Q: What does r2SCAN+rVV10 give for triclinic C₁₅H₁₇N₃O₂ (P-1)?
A: The formation energy relative to the convex hull is 189 meV per atom, the atomisation energy per atom is 4.88 eV per atom and the theoretical density is 1.41 g/cm^3.

Task: estimate the r2SCAN+rVV10 result for cubic At₆Cs₂GdK (Fm-3m).
Answer: principal component of the electric field gradient at the cesium site 0.00 ×10²¹ V/m², principal component of the electric field gradient at the potassium site 0.00 ×10²¹ V/m², principal component of the electric field gradient at the gadolinium site 0.00 ×10²¹ V/m², principal component of the electric field gradient at the astatine site 19.8 ×10²¹ V/m² and asymmetry parameter of the electric field gradient at At 0.00